* β1-AlCu3 (Fm-3m, cubic), dilute As impurity: DFT-r2SCAN (remark: it replaces Al; with a chemical potential of -0.61 eV for the replaced atom) heat of solution with respect to the pure elemental solute 0.65 eV
* Cs3AsS4 (Pnma), Cs vacancy, site 4c at 0.16 0.25 0.09: r2SCAN+rVV10 with HSE06 band edges (remark: further charges may be stable) ZPL position for electron capture by a center of charge 0 2.38 eV, relaxation energy for electron capture in charge state 0 0.98 eV, ⟨ħω⟩ (e⁻ capture, initial q = 0) 28 meV, lower bound on the Huang–Rhys factor S for electron capture in charge state 0 34.4, classical barrier height E_b for radiationless electron capture at defect charge 0 0.51 eV, PL band maximum ħω_max for radiative capture of a CBM electron in charge state 0 1.40 eV